Task: estimate the PET-OMAD-S (machine-learned potential) result for hexagonal Cu3 Ge2 Sc3 Si1(10-10) surface (P-62m, hexagonal) (22.2 Å thick layer).
Answer: surface energy 1.8 J/m²

Q: What does PBEsol give for monoclinic F1 Se1 Zn1(100) surface (C2, monoclinic) (10.2 Å thick layer)?
A: The surface energy is 0.4 J/m².

Q: What does HISS give for orthorhombic Ge1 Pt4 Y1(001) surface (Pmma, orthorhombic) (20.5 Å thick layer) (remark: doubtful: it includes the strain energy of another functional's geometry)?
A: The surface energy is 1.0 J/m².

Q: What does r2SCAN+rVV10 give for tetragonal Mo1 Ni2 Zn1(110) surface (P4/mmm, tetragonal) (11.1 Å thick layer)?
A: The surface energy is 2.7 J/m².

Q: What does r²SCAN give for tetragonal Mo5 W2(001) surface (I4/mmm, tetragonal) (11.0 Å thick layer)?
A: The surface energy is 3.5 J/m².

Q: What does r²SCAN give for hexagonal Co1 Ge2 In3 Sc3(10-10) surface (P-62m, hexagonal) (6.1 Å thick layer)?
A: The surface energy is 1.1 J/m².

Task: estimate the PBEsol result for the (010) surface of IrIn (C2/m) (4.4 Å film).
Answer: surface energy 1.3 J/m²

Q: What does LDA give for the (0001) surface of Mo3InS3 (P63/m) (8.8 Å film) (remark: doubtful: it includes the strain energy of another functional's geometry)?
A: The surface energy is 1.2 J/m².

Task: estimate the PET-OMat-S (machine-learned potential) result for rhombohedral Pd1 Se2 Sn1(11-20) surface (R-3m, rhombohedral) (7.9 Å thick layer).
Answer: surface energy 0.4 J/m²

Task: estimate the r²SCAN result for cubic Mo1 Rh1 Ta1 Ti1(110) surface (F-43m, cubic) (6.6 Å thick layer).
Answer: surface energy 2.8 J/m²

Q: What does PET-OMat-S (machine-learned potential) give for hexagonal Au1 C2 In1 Ti4(11-20) surface (P-6m2, hexagonal) (4.6 Å thick layer)?
A: The surface energy is 2.0 J/m².

Task: estimate the optB88-vdW result for monoclinic Sb3 Se2 Te2(001) surface (C2/m, monoclinic) (14.3 Å thick layer) (remark: doubtful: it includes the strain energy of another functional's geometry).
Answer: surface energy 0.3 J/m²